DFT results

Compound & Space group & Method & Shear elastic modulus [GPa] & Young's modulus of elasticity [GPa] \\
\hline
InGeF7 & P21 & DFT-r2SCAN & 37 & 90 \\
InNi$_{2}$Nd$_{2}$ & #127 & DFT-r2SCAN & 33 & 86 \\
SnAl$_{7}$Cu$_{24}$ & #139 & DFT-r2SCAN & 42 & 116 \\
pyrite-type palladium diarsenide & - & r2SCAN+rVV10 & 67.1 & 171 \\
Si$_{2}$Te$_{3}$I$_{2}$ & #81 & r2SCAN+D4 & 4 & 9 \\
V$_{4}$TiMg$_{15}$O$_{20}$ & #11 & r2SCAN+U & 125 & 302 \\
VFeSi$_{2}$O$_{6}$ & #33 & r2SCAN+U & 56 & 140 \\
V$_{4}$Ta$_{4}$CrSr$_{7}$O$_{24}$ & #7 & r2SCAN+U & 92 & 232 \\
TaNi2Pt & I4/mmm & DFT-r2SCAN & 104 & 274 \\
TiTa6MoP8 & Cmm2 & DFT-PBEsol & 125 & 314 \\
GaMgGeN$_{3}$ & #8 & DFT-r2SCAN & 96 & 243 \\
ZnRh$_{2}$Ti & #225 & DFT-r2SCAN & 97 & 253 \\